Calculated properties

Crystal & Space group & System & Method & Remark & Result \\
\hline
4H-silicon carbide & - & Be–P complex (BeSi–PSi) & DFT-HSE06 & shallow levels aren't counted & highest stable charge state q$_{max}$ 0 e; minimum stable defect charge q -1 e \\
monoclinic hafnia & - & substitutional Al impurity at the Hf site (AlHf) & DFT-HSE06 & the host may rearrange around Al_Hf(+1); shallow levels aren't counted & highest stable charge state q$_{max}$ 1 e \\
2H-tungsten diselenide & P6$_3$/mmc & N–O complex (NSe–OSe) & DFT-HSE06 & shallow levels aren't counted & highest stable charge state q$_{max}$ 0 e; minimum stable defect charge q -1 e \\
gallium nitride (GaN) & - & B–Cd complex (BGa–CdGa) & DFT-HSE06 & shallow levels aren't counted & highest stable charge state q$_{max}$ 1 e; minimum stable defect charge q -1 e \\
alpha-quartz silica & P3$_2$21 & B–Li complex (B$_\text{Si}$–Li$_\text{i}$) & DFT-HSE06 & shallow levels aren't counted & highest stable charge state q$_{max}$ 1 e \\
zinc oxide (ZnO) & - & In–Sn complex (InZn–SnZn) & DFT-HSE06 & shallow levels aren't counted & highest stable charge state q$_{max}$ 3 e; minimum stable defect charge q 1 e \\
silicon (Si) & - & B–B complex (BSi–BSi) & DFT-HSE06 & shallow levels aren't counted & highest stable charge state q$_{max}$ 0 e; minimum stable defect charge q -2 e \\
HZO (HfZrO$_4$) & Pc & Sc–Ti complex (ScHf–TiHf), an ordered alloy & DFT-HSE06 & the host may rearrange around Sc_Hf–Ti_Hf(+2); shallow levels aren't counted & highest stable charge state q$_{max}$ 2 e \\